Calculated properties

short-circuited metal-insulator-metal stack (metal: Al(111), insulator: wurtzite Al$_{0.67}$Sc$_{0.33}$N(0001)), 8 cation planes thick, ordered alloy with zigzag chains of the rarer cation, fcc Al strained to fit the film, abrupt single-domain model, with 1 N removed and 1 O added for each outermost cation at its top interface, polarized toward the top interface
functional: r2SCAN+rVV10
remark: not checked against measurements; an electrode reconstructed; an electrode reconstructed in the reference capacitor; includes any change in the interface's reconstruction
energy change from the stoichiometric interface (relative to N2 and O2 at 0 K, uncorrected): -2.20 eV per N replaced